Simulation summary

## gas-phase dissociative electron attachment e⁻ + SnMe3(NH2) → SnMe3⁻ + NH2
ωB97M-V//ωB97X-D3(BJ) results
remark: not checked against measurements
reaction threshold energy from thermochemistry at 0 K: 1.75 eV

## the gas-phase ion-pair formation e⁻ + BCl2 → BCl⁺ + Cl⁻ + e⁻
ωB97M-V//ωB97X-D3(BJ) results
remark: not checked against measurements
reaction threshold energy from thermochemistry at 0 K: 9.73 eV

## gas-phase dissociative ionization e⁻ + W(NtBu)2(NMe2) → W(NtBu)(NMe2)⁺ + NtBu + 2 e⁻
r2SCAN-D4//ωB97X-D3(BJ) results
remark: not checked against measurements; a ground state's spin is unsure
reaction threshold energy from thermochemistry at 0 K: 11.79 eV

## gas-phase dissociative ionization e⁻ + HfCp2F → HfCpF + Cp⁺ + 2 e⁻
PBE0-D3(BJ)//ωB97X-D3(BJ) results
remark: not checked against measurements
reaction threshold energy from thermochemistry at 0 K: 12.71 eV

## gas-phase dissociative ionization e⁻ + InH(OiPr) → In(OiPr)⁺ + H + 2 e⁻
ωB97M-V//ωB97X-D3(BJ) results
remark: not checked against measurements
reaction threshold energy from thermochemistry at 0 K: 9.09 eV

## the gas-phase dissociative ionization e⁻ + Ru(MeCp)H → Ru(MeCp) + H⁺ + 2 e⁻
PBE0-D3(BJ)//ωB97X-D3(BJ) results
remark: not checked against measurements
reaction threshold energy from thermochemistry at 0 K: 16.75 eV

## gas-phase dissociative ionization e⁻ + PCl2(OtBu) → PCl2⁺ + OtBu + 2 e⁻
r2SCAN-D4//ωB97X-D3(BJ) results
remark: not checked against measurements
reaction threshold energy from thermochemistry at 0 K: 12.11 eV

## Cl⁻ + TaCl4(AsH3)⁺ ion-pair channel of gas-phase TaCl5(AsH3) under electron impact
r2SCAN-D4//ωB97X-D3(BJ) results
remark: not checked against measurements
reaction threshold energy from thermochemistry at 0 K: 6.91 eV

## gas-phase ion-pair formation e⁻ + BMe2I → BMe2⁺ + I⁻ + e⁻
ωB97M-V//ωB97X-D3(BJ) results
remark: not checked against measurements
reaction threshold energy from thermochemistry at 0 K: 6.62 eV

## gas-phase dissociative ionization e⁻ + RhCp(C2Me2)(CO) → Rh(C2Me2)(CO)⁺ + Cp + 2 e⁻, C2Me2: 2-butyne
ωB97M-V//ωB97X-D3(BJ) results
remark: not checked against measurements
reaction threshold energy from thermochemistry at 0 K: 10.14 eV

## the gas-phase dissociative ionization e⁻ + SiF(OSiH3) → SiF + SiH3O⁺ (rearranged) + 2 e⁻
CCSD(T)//ωB97X-D3(BJ) results
remark: not checked against measurements
reaction threshold energy from thermochemistry at 0 K: 11.89 eV

## gas-phase dissociative electron attachment e⁻ + nPrNH2 → C2H5 + CH2NH2⁻, parent molecule: propylamine
CCSD(T)//ωB97X-D3(BJ) results
remark: not checked against measurements
reaction threshold energy from thermochemistry at 0 K: 3.94 eV

## the gas-phase ion-pair formation e⁻ + SbF2 → SbF⁺ + F⁻ + e⁻
CCSD(T)//ωB97X-D3(BJ) results
remark: not checked against measurements
reaction threshold energy from thermochemistry at 0 K: 9.76 eV

## gas-phase electron-impact dissociative ionization e + CHCl → CH⁺ + Cl + 2e
PBE0-D3(BJ)//ωB97X-D3(BJ) results
remark: a ground state's spin is unsure
reaction threshold energy from thermochemistry at 0 K: 15.11 eV

## the gas-phase ion-pair formation e⁻ + COS → CO⁺ + S⁻ + e⁻
ωB97M-V//ωB97X-D3(BJ) results
remark: not checked against measurements
reaction threshold energy from thermochemistry at 0 K: 15.29 eV

## the gas-phase ion-pair formation e⁻ + Ni(CO)3(NCMe) → Ni(CO)3⁻ + MeCN⁺ + e⁻, NCMe: acetonitrile
B2GP-PLYP-D3(BJ)//ωB97X-D3(BJ) results
remark: not checked against measurements; the double hybrid and the other functionals disagree; spin-contaminated
reaction threshold energy from thermochemistry at 0 K: 12.32 eV